DFT results

PBEsol+DMFT predicts that WRu4 (space group I4/m) has a calculated band gap of 0.00 eV.
rev-vdW-DF2 gives a (1 0 0) slab of Pd5Au7 (space group C2/m) (19.3 Å thick film) a work function of 5.46 eV.
r2SCAN gives a (1 1 0) slab of Fe2CoPt2Ni (space group P4mm) (5.6 Å thick film) a work function of 4.90 eV.
LDA predicts that a (1 1 0) slab of HfTi2V2N5 (space group I4/mmm) (8.5 Å thick film) has a work function of 3.19 eV.
SevenNet-0 (machine-learned potential) gives a neutral Cu-on-Ag antisite (next to 6 Ag and 6 Cu) in Ag5Cu4 (space group P31m) (27-atom cell, Ag-rich) a defect formation energy of -0.19 eV.
r2SCAN predicts that the neutral Ti vacancy (site 2 of 3) in Ti5TaC5 (space group P-1) (simulation box of 33 atoms) has a density of states within about 0.4 eV of the Fermi level of 0.352 states/eV per atom.
HSE06 gives Li substituting for Ge in Ca2SnGeSe4 (space group P2/m) (1 in 4) a substitution energy of -1.69 eV.
r2SCAN predicts that the (110) surface of Co2PtNiAl2 (space group P4mm) (7.9 Å film) has a mean distance to the nearest neighbour of 2.438 Å, a distance between the film's outermost nuclei of 6.248 Å and a shortest distance between two atoms of 2.347 Å.
PBEsol predicts that Ti-site Ta in TiV2MoO6 (space group R3) (1 in every 4 substituted) (remark: doubtful) has a net spin moment of the cell of 9 μB and a largest spin moment on one atom of 1.540 μB.
PBEsol gives a (11-20) surface slab of Zr2WVC4 (approximately 8 Å thick) a calculated band gap of 0.00 eV.
rVV10+SOC predicts that Si-site Zn in U4Re7Si6 (space group Im-3m) (1 in every 12 substituted) has a density of states within about 0.4 eV of the Fermi level of 0.953 states/eV per atom.
MACE-MPA-0 (machine-learned potential) predicts that a (11-20) slab of Ru2RhCo3 (space group P3m1) (7.9 Å thick film) has a surface energy of 2.55 J/m².
HISS predicts that neutral antisite I on the Br sublattice (5-fold site) in Rb2MoBr5I (space group I4mm) (simulation box of 36 atoms) has a net spin moment of the cell of 8 μB and a largest spin moment on one atom of 1.689 μB.
r2SCAN gives P-site Si (site 1 of 2) in SrP (space group P-62m) (1 in every 18 substituted) a net spin moment of the cell of 1 μB and a largest spin moment on one atom of 0.165 μB.
r2SCAN predicts that CaVGe3 (space group P63/mmc) has a density of states within about 0.2 eV of the Fermi level of 0.380 states/eV per atom.
PET-OMAD-S (machine-learned potential) predicts that Nb4SnSe8 (space group F-43m) has an energy of formation of -0.78 eV per atom.